According to RPBE//rev-vdW-DF2, SiCl4/CO-covered tetragonal WSi2(112) (Si-terminated, 9.6 CO/nm²) (1.24 nm² cell) (remark: the same calculation in rev-vdW-DF2 missed its lab check on clean surfaces; the surface itself rearranges; the layer rearranges into a lower form than its reference; the layer has a lower arrangement that the search missed; the search may have missed a lower arrangement of the layer; may include a further rebuilding of the surface; the layer is metastable) has an adsorption energy ΔE_ads (exothermic negative) of 0.19 eV and a weakening of adsorption relative to the clean surface (positive if weaker) of -0.04 eV.

At the DFT-PBEsol level, S diffusion along the coincident-site Ru(0001)/TiN(111) heterointerface (Ti-terminated TiN) (matched at 16:13 surface cells, rotated by 13.9°, TiN strained by 0.3% and 0.3%) (remark: the same calculation in r2SCAN missed its lab check; an idealized interface) shows an Em of the substitutional S–Ru vacancy pair along [2-1-10] of 2.80 eV, an Em of the substitutional S–Ru vacancy pair along [01-10] of 2.80 eV, a S interstitial/interstitialcy migration energy, [2-1-10] direction of 1.75 eV and a S interstitial/interstitialcy migration energy, [01-10] direction of 1.75 eV.

According to optB88-vdW//rev-vdW-DF2, the dissociation of SiH4* into SiH3* and H* on the Si-terminated NbSi2(10-12) surface precovered with 13.7 Si atoms/nm² (1.53 nm² cell) (remark: not checked against measurements; the layer has a lower arrangement that the search missed) has a reaction energy with each species adsorbed separately of -0.88 eV.

According to RPBE//r2SCAN+rVV10, the ligand transfer F* + Sn(acac)2 → acac* + SnF(acac), which hands acac to a top Hf atom (originally bonded to 6 F) on HfF4(100) (1.52 nm² cell) (remark: not checked against measurements) has an energy of the lowest-energy bound state located relative to the separated reactants of -0.52 eV and a reaction energy from the most strongly bound state found to the separated products of -0.14 eV.

According to HSE06 (partly with r2SCAN force constants) + T-matrix and Boltzmann transport, Fe at an interstitial site in w-aluminum nitride (charge +3, 1 unpaired electron, no free-carrier scattering, 1e20 defects/cm³, averaged over directions) (remark: the same calculation in r2SCAN missed its lab check on dopants that give free carriers; the defect's scattering is probably a little low; leaves out scattering by the defect's spin or reorientation) has a κL at 200 K of 228 W/mK, a κL at 400 K of 117 W/mK and a κL at 600 K of 83.1 W/mK.

At the rev-vdW-DF2 level, the TiSi2(131) surface step CH2OH(ad) → CHOH(ad) + H(ad) (Strukturbericht C54, Si/Ti-terminated, cell edges a < b < c) (remark: not checked against measurements) shows a reaction energy with each species adsorbed separately of 0.26 eV.

According to LDA on r2SCAN+rVV10 geometries, the short-circuited TiN(111)/Pca2_1-HfO2(001)/TiN(111) heterostructure with each electrode terminated by its Ti plane (8 cation planes thick, rock-salt TiN strained to fit the film, abrupt single-domain model, polarization counted from cubic fluorite, with 1/2 O added and 1/2 H added for each outermost cation at its top interface) (remark: not checked against measurements) has a difference in average electron barrier height of the two interfaces (polarization up minus down) of -0.04 eV and an energy difference between polarization states (up minus down) of -0.37 J m-2.

At the DFT-r2SCAN level, an O atom (bonded to 1 In and 2 Ga at 1.81 to 2.27 Å) in a-InGaO (In:Ga = 1:1) (defect-free, quenched sample 7) (remark: such values missed their lab check; a learned potential made the glass) shows a C_Q(¹⁷O) of 3.85 MHz and an EFG asymmetry parameter η of 0.28.

At the RPBE on r2SCAN geometries level, beryllium impurity atoms dissolved in RhSi (rhodium silicide) (Pnma) (rich limits set by the pure elements or spontaneous vacancies, ignoring other compounds) (remark: not checked against measurements) shows an equilibrium interstitial diffusion activation energy Q in the Rh-rich limit, measured from its lowest-energy site of 2.36 eV and an equilibrium interstitial diffusion activation energy Q in the Si-rich limit, measured from its lowest-energy site of 1.57 eV.

At the DFT-r2SCAN level, Hf migration by the vacancy mechanism in NbAl3 (I4/mmm) (on Al's site, paired with a vacancy of Al) (remark: this method missed its lab check; an upper bound) shows an activation energy of diffusion at a fixed vacancy concentration of 1.18 eV.

At the harmonic transition-state theory on r2SCAN+rVV10//rev-vdW-DF2 level, MoF5* → MoF4* + F* on Si-terminated Mo3Si(110) with 14.8 F nm⁻² preadsorbed (1.35 nm² cell) (remark: the same calculation in rev-vdW-DF2 missed its lab check on clean surfaces' barriers; the surface itself rearranges; an adsorbed state may be short-lived; the layer has a lower arrangement that the search missed; the layer rearranges into a higher form than its reference, and a lower one may exist; may include a further rebuilding of the surface; only an estimate, as no saddle converged; may be too fast, as any rise to the separated fragments isn't counted) shows a log10 kf(200 °C) in s⁻¹ of -3.1, a log10 kf(300 °C) in s⁻¹ of -0.5 and a log10 kf(400 °C) in s⁻¹ of 1.4.

According to r2SCAN+rVV10, the reaction Al* + 3 F* + HBr(g) → Al vacancy + AlF2Br(g) + HF(g) at a top Al atom (originally bonded to 6 F) on α-AlF3(01-12) at its sixfold-coordinated site (1.92 nm² cell) (remark: this method missed its lab check on which materials etch) has an overall reaction energy per atom removed of 5.98 eV.

At the DFT-r2SCAN level, an O atom (bonded to 1 In and 2 Zn at 1.90 to 2.13 Å) in a-InZnO (In:Zn = 2:1) (defect-free, quenched sample 3) (remark: such values missed their lab check; a learned potential made the glass) shows a C_Q(¹⁷O) of 4.26 MHz and an EFG asymmetry parameter η of 0.75.

At the one-shot HSE06 on r2SCAN+rVV10 orbitals and geometries level, a free-standing (011) film of 8 cation layers cut from polar orthorhombic (Pca21) ZrO2 (polar axis c, with 1 H2O taken up on each face and 1 × (H⁺ taken off on the positive face and H⁺ added on the negative face) per 38 Å² cell) (remark: not checked against measurements; the bare film is only metastable; sensitive to the arrangement of H) shows an ionisation energy minus that of the adsorbate-free film (taken from the bulk valence band edge, mean of both sides) of 1.00 eV.

According to PBEsol on r2SCAN+rVV10 geometries, a polar o-phase (Pca21) HfO2 (001) film with 6 layers of metal ions and vacuum on both sides (polar axis c, with 1 H2O taken up on each face per 26 Å² cell, faces named by its polarization as cut) (remark: not checked against measurements; the film left that phase as it relaxed, and what it became depends on the search) has a surface excess energy per unit area relative to the parent crystal and gaseous H2O at 0 K, averaged over both sides of 0.416 J m-2 and an E − E_ref (ref.: bulk monoclinic P21/c with isolated H2O at 0 K) of 173.4 meV per cation.

According to DFT-r2SCAN, interstitial O near the interface of amorphous La2O3 on amorphous SiO2 (3.2 Å into the amorphous La2O3 from interface 1, bonded to 4 La + 1 O at charge +2, bonded to 4 La at charge -2) (remark: one site in one model; includes a wider rearrangement of the stack; the defect moves or rebonds away from this site; not converged with the cell's size; its depth differs with its charge; the same calculation in HSE06 missed its lab check) has a Fermi level above the amorphous La2O3 VBM at which charge states +2 and -2 have equal formation energy of 0.81 eV.